First-principles data

[SG4] CdZn4Te5 (P3m1), under biaxial strain of -2% in the (0001) plane: computed direct gap Eg,dir = 0.775 eV
[HSE06] AlMoSiN (P63mc) (remark: doubtful: it includes the strain energy of another functional's geometry): E_f = 0.03 eV per atom
[HSE06] MgAgAl4 (C2/m): lowest optical-branch frequency at the BZ center (negative for an imaginary mode) = 77.97 cm^-1
[HSE06] La2YScO8 (Cm): E_f = -2.95 eV per atom